{"compound": "CuIrAg4", "space_group": "I422", "method": "PET-OMat-S (machine-learned potential)", "remark": "without LO-TO splitting", "ω_max(Γ) [cm⁻¹]": 268}
{"compound": "Al2TeS2", "space_group": "Cc", "method": "r²SCAN+D3(BJ)", "average electronic part of the relative permittivity": 5.774, "zero-frequency electronic refractive index (directional average)": 2.403}
{"compound": "PbNiRhCd", "space_group": "F-43m", "method": "LAK", "cell volume per atom [Å^3/atom]": 18.1}
{"compound": "SrCaGaSbO6", "space_group": "I-4", "method": "DFT (r2SCAN)", "ΔE_f [eV per atom]": -2.46}
{"compound": "TaZrCo4Si4", "space_group": "Cmmm", "system": "biaxially strained by +1.6% in the (001) plane", "method": "DFT (r2SCAN)", "DOS near E_F (about ±0.2 eV) [states/eV per atom]": 0.419, "E_strain [meV per atom]": 9.327, "average in-plane normal stress (+ tensile, − compressive) [GPa]": 7.071}
{"compound": "InAl7O12", "space_group": "Pm", "method": "hybrid DFT (HSE06)", "calculated smallest direct gap [eV]": 4.688}
{"compound": "SnSi3", "space_group": "R-3m", "system": "biaxially strained by +3% in the (0001) plane", "method": "GFN1-xTB (tight binding)", "remark": "without LO-TO splitting", "ω_max(Γ) [cm⁻¹]": 457}
{"compound": "Na4Br3F", "space_group": "Pm-3m", "method": "DFT (r2SCAN)", "cell volume per atom [Å^3/atom]": 23.7}